Simulation summary

Crystal & Space group & Method & Remark & Enthalpy of formation [eV atom⁻¹] & expt. \\
\hline
monoclinic ordered Sn0.5Ge0.5O & Cm & rev-vdW-DF2 & - & -1.26 & - \\
rhombohedral Co3IrSi4 & R3 & optB88-vdW & doubtful: it includes the strain energy of another functional's geometry & -0.46 & - \\
monoclinic LiAg3Al4O8 & C2 & MACE-MPA-0 (machine-learned potential) & - & -2.22 & - \\
trigonal TiNbAl2 & P3m1 & PET-MAD-S 1.6 (machine-learned potential) & - & -0.09 & - \\
monoclinic Ba2BiPbO6 & C2/m & revPBE & - & -1.60 & - \\
monoclinic NaHHf2O5 & Cm & BLYP & doubtful: it includes the strain energy of another functional's geometry & -2.95 & - \\
InGa3S4 & P3m1 & r²SCAN+D3(BJ) & doubtful: it includes the strain energy of another functional's geometry & -0.78 & - \\
TaSi5C6 & P3m1 & DFT (r2SCAN) & doubtful: it includes the strain energy of another functional's geometry & -0.19 & - \\
monoclinic SnCSi & Cm & PET-OMAD-S (machine-learned potential) & - & 0.50 & - \\
hexagonal BaYSiH & P-6m2 & DFT (PBEsol) & - & -0.48 & - \\
MgYAuPb & F-43m & PW91 & doubtful: it includes the strain energy of another functional's geometry & -0.56 & - \\
trigonal Ta2Si3C5 & P3m1 & DFT (PBE) & - & -0.04 & - \\
trigonal GaAl2BP4 & P3m1 & DFT (PBEsol) & - & -0.29 & - \\
NbSiC2 & P63mc & DFT (r2SCAN) & doubtful: it includes the strain energy of another functional's geometry & 0.02 & - \\
monoclinic Ir2Ni6GeSi7 & Pm & SevenNet-l3i5 (machine-learned potential) & - & -0.53 & - \\
monoclinic Pt2PdRuSi4 & Pm & WC & doubtful: it includes the strain energy of another functional's geometry & -0.69 & - \\
tetragonal RuPdNiSi6 & I4mm & SevenNet-0 (machine-learned potential) & - & -0.39 & - \\
TaNbP2 & Imm2 & DFT (PBE) & doubtful: it includes the strain energy of another functional's geometry & -1.00 & - \\
orthorhombic Al2SiO5 & Cmcm & optB88-vdW & doubtful: it includes the strain energy of another functional's geometry & -3.07 & Al2SiO5 (phase not stated): formation enthalpy = -2590.3 kJ/mol (298 K) \\
orthorhombic TaNbO5 & Cmmm & DFT (r2SCAN) & - & -2.82 & - \\
YCoGa4 & Cmcm & DFT (PBE) & - & -0.50 & - \\
monoclinic RbSbO2 & C2/c & SevenNet-0 (machine-learned potential) & - & -1.55 & - \\
SiO2 & I-4 & DFT (LDA) & doubtful & -3.01 & SiO2 (cristobalite): formation enthalpy = -909.5 kJ/mol (298 K, marked uncertain) \\
monoclinic CoNi3Si4 & Pm & DFT (r2SCAN) & doubtful: it includes the strain energy of another functional's geometry & -0.47 & - \\